crystal & symmetry & system & functional & result \\
\hline
tetragonal ZrNi2Ga2 & P4/nmm & - & r2SCAN & g(EF) 0.59 per eV per atom \\
tetragonal FeCuSn4 & I4/mcm & 119Sn Mössbauer parameters & r2SCAN & Sn IS vs. CaSnO3 or SnO2 2.23 mm/s; nuclear quadrupole splitting of Sn -0.72 mm/s; Sn-site Vzz 7.65 ×10²¹ V/m²; electric field gradient asymmetry η at the tin nucleus 0.94 \\